Calculated properties

the study of a defect (r2SCAN+rVV10, along one configuration coordinate) predicts that substitutional Zn on the Ga site (ZnGa) in RbGaS2 in C2/c has a defect's Huang-Rhys factor of 34.0.

the study of a defect (r2SCAN+rVV10, along one configuration coordinate) gives substitutional Ge on the As site (GeAs) in AlAs in P6_3mc a defect's Huang-Rhys factor of 7.0 and a room-temperature width of the acceptor's emission band of 0.30 eV.

the study of a defect (r2SCAN+rVV10, along one configuration coordinate) predicts that Ge on As's site in AsTeS2 in P1 has a defect's Huang-Rhys factor of 20.5 and a room-temperature width of the acceptor's emission band of 0.38 eV.

the study of a defect (r2SCAN, along one configuration coordinate) predicts that As on Se's site in BaCu2GeSe4 in P3121 has a defect's Huang-Rhys factor of 5.9.

the study of a defect (r2SCAN+rVV10, along one configuration coordinate) gives substitutional S on the Cl site (SCl) in Rb2TlAs2Cl9 in P-3m1 a defect's Huang-Rhys factor of 20.8.

the study of a defect (r2SCAN, along one configuration coordinate) gives substitutional N on the O site (N_O) in Na2TlVO4 in I-42m a defect's Huang-Rhys factor of 14.4.

the study of a defect (r2SCAN, along one configuration coordinate) predicts that substitutional N on the O site (N_O) in scheelite-type LuVO4 has a defect's Huang-Rhys factor of 12.3 and a room-temperature width of the acceptor's emission band of 0.65 eV.

the study of a defect (r2SCAN+rVV10, along one configuration coordinate) predicts that substitutional Be on the Al site (BeAl) in AlSeI in Pnma has a defect's Huang-Rhys factor of 14.8.